Calculated properties

Compound, Case, Theory, Remark, Result
bare β-Si3N4(0001), "etch step CHF3(g) → CHF (on 1 N) + 2 F (each on 1 Si), with the surface's Si-N parted, and Si-N and Si-N formed (CHF3 breaking its C-F bond), 1.50 nm² cell", HSE06-D3(BJ)//r2SCAN+rVV10, "the surface is metastable, as it has a lower form", "calculated gap of the thin slab with its surface states (before the step) 3.77 eV; highest occupied level of the slab (before the step, relative to vacuum) -6.76 eV; lowest unoccupied level of the slab (before the step, relative to vacuum) -2.99 eV; calculated gap of the thin slab with its surface states (at the transition state) 1.32 eV; calculated gap of the thin slab with its surface states (with the products adsorbed) 2.72 eV"
H/Si(100)-(2×1) with H-Si-Si-H dimers, "etch step (*Si)2(*SiH)SiBr + Br2(g) → (*Si)2SiBr2 + *SiHBr (Br2 breaking the Si-Si dimer bond), supercell cross-section 1.18 nm²", HSE06-D3(BJ)//r2SCAN+rVV10, "its k-points omit Γ, so the gap may be too wide; the molecule's second half may instead land elsewhere or escape", calculated gap of the thin slab with its surface states (with the products adsorbed) 2.15 eV